Calculated properties

Q: What does harmonic transition-state theory on r2SCAN+rVV10//rev-vdW-DF2 give for the reaction CH2OH* → CH2* + OH* on Si-terminated tetragonal WSi2(112) (remark: the same calculation in rev-vdW-DF2 missed its lab check on barriers)?
A: The log10(k_1/s⁻¹), forward step, T = 200 °C is 3.0, the log10(k_1/s⁻¹), forward step, T = 300 °C is 4.6 and the log10(k_1/s⁻¹), forward step, T = 400 °C is 5.7.

Q: What does ωB97X-D3(BJ) give for gaseous c-C3F6⁺ (doublet, rearranged, cation of: hexafluorocyclopropane)?
A: The lowest F Hirshfeld atomic charge is 0.00 e, the Hirshfeld charge of the most positive fluorine atom is 0.07 e, the lowest C Hirshfeld atomic charge is 0.15 e, the Hirshfeld charge of the most positive carbon atom is 0.28 e, the lowest Hirshfeld spin population (N_α − N_β) on one F atom is 0.02 and the maximum Hirshfeld spin population on a single F atom is 0.07.

Task: estimate the a mean-field microkinetic model on r2SCAN+rVV10//rev-vdW-DF2 (worse than guessing on published processes) result for Rh(acac)(cod)/CH3CH2I thermal ALD of Rh on the Rh(111) substrate with an added H2 step at the end of each cycle (doses: 10 Pa for 2 s then 100 Pa for 10 s then 100 Pa for 10 s, with 5 s purges, acac: acetylacetonate, cod: 1,5-cyclooctadiene) (remark: this model missed its lab check; the model has no sink for the precursor's carbon, so any that stays limits growth; the slab's lower magnetic state isn't used; self-limited growth).
Answer: net Rh deposition per ALD cycle at 300 °C 0.20 atoms/nm² and net Rh deposition per ALD cycle at 400 °C 1.7 atoms/nm²

Q: What does ωB97M-V//ωB97X-D3(BJ) give for the gas-phase dissociation TaS2⁻ → TaS + S⁻ (remark: not checked against measurements; spin-contaminated; a ground state's spin is unsure)?
A: The fragmentation energy at 0 K is 5.43 eV.

Task: estimate the r²SCAN result for an O vacancy holding one H (charge 0; as H on metal; the missing O was bonded to 2 Ga and 1 Zn; nearest metals Ga at 1.9 Å, Zn at 2.5 Å, Ga at 2.9 Å, Ga at 3.0 Å and In at 3.6 Å) in amorphous InGaZnO4 (a-InGaZnO4) (remark: not checked against measurements; a learned potential made the glass; this form is never the stable one in HSE06).
Answer: standard deviation of the full EPR spectrum due to In, Ga and H hyperfine splittings 85.4 mT, standard deviation of the complete electron paramagnetic resonance line shape from hyperfine coupling to all indium, gallium and hydrogen nuclei but the single largest contributor 6.1 mT and participation ratio (PR) of the spin density as a fraction of a roughly 170-atom cell 0.035

Task: estimate the r2SCAN+rVV10 result for the reaction O-H* + HfCp(NMe2)3 → O-Hf(NMe2)3* + CpH (HfCp(NMe2)3 = (cyclopentadienyl)tris(dimethylamido)hafnium) on OH-terminated amorphous SiO2 (4.1 OH nm⁻²) (A = 1.45 nm² per cell) (remark: this method missed its lab check on barriers; a lower path may exist; one patch of a glass that a learned potential made; the slab has a lower form).
Answer: E_a from the adsorbed state 1.40 eV and energy of the transition state with respect to the separated reactants 0.10 eV

Q: What does HSE06 on r2SCAN geometries give for an In atom (bonded to 6 O; 2.81 Å from the defect) at interstitial H (charge +1; as a hydroxyl; nearest metals Zn at 2.1 Å, Zn at 2.4 Å, In at 2.6 Å, In at 2.7 Å and Zn at 2.7 Å) in non-crystalline In-Zn oxide of metal composition In:Zn = 1:3 (remark: such values missed their lab check, which had only other elements; a learned potential made the glass; includes a lasting rearrangement of the glass)?
A: The C_Q(¹¹⁵In) is -219 MHz.

Q: What does a mean-field microkinetic model on r2SCAN+rVV10//rev-vdW-DF2 (worse than guessing on published processes) give for thermal ALD of IrAl on the Al/Ir-terminated (110) surface of IrAl (first half-cycle Ir(CH2CHCH2)3, second half-cycle AlH3(N(CH3)3)) (doses: 10 Pa for 2 s then 100 Pa for 10 s, with 5 s purges) (remark: this model missed its lab check; the model has no sink for the precursor's carbon, so any that stays limits growth; no growth of IrAl, with solid C favoured; that may be false, as this functional puts deposition too far uphill)?
A: The net Al deposition per ALD cycle at 100 °C is 0.00 atoms/nm² and the net Ir deposition per ALD cycle at 100 °C is 0.00 atoms/nm².

Q: What does optB88-vdW//r2SCAN+rVV10 give for the reaction [C2H5O]* + Hf(NMe2)4 → NMe2* + [C2H5O]Hf(NMe2)3 (Hf(NMe2)4 = tetrakis(dimethylamido)hafnium) at a full inhibitor layer of ethanol (bound by EtOH + OH* → C2H5O* + H2O; 4.5 per nm²) on hydroxylated (-111) surface of monoclinic ZrO2, with 4.5 bridging OH groups per nm² (A = 1.33 nm² per cell) (remark: not checked against measurements; from a constrained structure, not a true saddle)?
A: The energy of the transition state with respect to the separated reactants is 0.69 eV and the E_a from the adsorbed state is 1.54 eV.

Task: estimate the B2GP-PLYP-D3(BJ)//ωB97X-D3(BJ) result for electron-attachment-induced OH loss from gas-phase HfCl2(OH)2 giving HfCl2(OH)⁻ (remark: not checked against measurements).
Answer: thermochemical threshold at 0 K 4.70 eV

Q: What does rev-vdW-DF2//r2SCAN+rVV10 give for the reaction N-Si(SiCl3)Cl2* + NH3 → N-Si(SiCl3)Cl(NH2)* + HCl (co-reactant's ligand exchange; following N-H* + Si2Cl6 → N-Si(SiCl3)Cl2* + HCl; the grafted Si is bonded to one NH of the surface; SiCl3 = trichlorosilyl) on β-Si3N4(0001) with 6.0 NH2 and 6.0 NH per nm² (1.50 nm² cell) (remark: not checked against measurements)?
A: The adsorption energy prior to reaction, negative for binding is -0.50 eV, the net reaction energy including product desorption, from separated reactants to separated products is 0.39 eV, the energy of reaction from isolated reactants to isolated products, at the best site identified is 0.23 eV, the reaction energy from separated reactants to adsorbed products, before desorption is 0.02 eV and the desorption energy of the gaseous product is 0.37 eV.

Q: What does r2SCAN+rVV10 give for threefold-coordinated Si atom bonded to two Si and one O, close to the SiO2/Si(001) interface (1.2 Å into the Si from interface 1, total charge 0, reaction: Si• + H2O → Si-OH + H) (remark: one path at one site in one model; the released atom ends up bonded, not free; an end point may not be fully relaxed; the path dips below its start; not checked against measurements)?
A: The ΔE = E_final − E_initial is -0.72 eV.

Task: estimate the HISS result for an N(Si)2 dangling-bond defect near the Si(001)/Si3N4 interface (depth in a-Si3N4 = 4.1 Å, relative to interface 2) (remark: one site in one model; one charge is only metastable; the glass itself may hold the carrier; the same calculation in HSE06 missed its lab check).
Answer: E_t − E_v (+1/0), Si -0.64 eV and E_t − E_v (0/-1), Si -0.12 eV

Task: estimate the ωB97M-V//ωB97X-D3(BJ) result for gaseous Ir(PF3) (name: (trifluorophosphine)iridium) (remark: a ground state's spin is unsure).
Answer: weight of Ir-centered 5d orbitals in the relaxed anion's excess-electron orbital 98 % and root-mean-square orbital radius r_rms of the excess electron (relaxed anion) 1.2 Å

Q: What does ωB97M-V/SMD//B3LYP-D4 with 12 explicit outer waters give for C5H10NO2⁺ in aqueous solution (singlet, protonated at amine N and carboxyl O; ligand, in any protonation state: L-prolinate)?
A: The mean total intrinsic atomic orbital (IAO) charge of the outer-shell waters is 0.20 e.

Task: estimate the CCSD(T)//ωB97X-D3(BJ) result for F atom loss from gaseous WF(NH2) to form W(NH2) (remark: not checked against measurements; a ground state's spin is unsure).
Answer: bond dissociation energy D_0 5.98 eV